Ni$_9$ZnBi$_2$ intermetallic (#123) by PBEsol → transverse wave speed c$_T$ in a polycrystalline solid 2.509 km s⁻¹, Θ$_D$ (elastic) 360.1 K
RuCo$_5$ intermetallic (#189) by r2SCAN → transverse wave speed c$_T$ in a polycrystalline solid 2.705 km s⁻¹, Θ$_D$ (elastic) 402.9 K